{"compound": "Ca4P2O(001)/Si(110) heterojunction, fit 4", "method": "r²SCAN+rVV10 with HSE06 band edges", "band offset VBM(Ca4P2O) − VBM(Si) [eV]": -1.28, "band offset CBM(Ca4P2O) − CBM(Si) [eV]": -0.356}